Within r2SCAN+rVV10//rev-vdW-DF2, the reaction Mo(CH2CHCH2)Cp(CO)2* → Mo(cyclo[CCHCHCHCH])(CH2CHCH2)(CO)2* + H* on Mo(321) precovered with 10.8 NH per nm² (1.67 nm² of surface per periodic cell) (remark: the same calculation in rev-vdW-DF2 missed its lab check on clean surfaces' barriers; the barrier may be far too high, as the top wasn't joined to the reactant; any barrier to entering the layer is left out; no saddle, as the path falls straight to the products) is found to have an energy of the proposed path's top relative to the gas-phase reactant of -0.23 eV. the reaction SiH3N(CH3)2* → SiH2N(CH3)2* + H* on Si-terminated tetragonal MoSi2(112) precovered with 19.4 Mo per nm² (1.24 nm² cell) was studied in RPBE//rev-vdW-DF2 (remark: the surface itself rearranges; the layer rearranges into a lower form than its reference; the barrier may be far too high, as the top wasn't joined to the reactant; no saddle, as the path falls straight to the products; further bonds break past the saddle), where its energy of the proposed path's top relative to the gas-phase reactant equals -2.02 eV. Within optB88-vdW//rev-vdW-DF2, the reaction SiH2I2* → SiHI2* + H* on Si-terminated NbSi2(10-12) (remark: the same calculation in rev-vdW-DF2 missed its lab check; the barrier may be far too high, as the top wasn't joined to the reactant; it probably has a faster way to split; no saddle, as the path falls straight to the products; further bonds break past the saddle) is found to have an energy of the proposed path's top relative to the gas-phase reactant of -0.98 eV.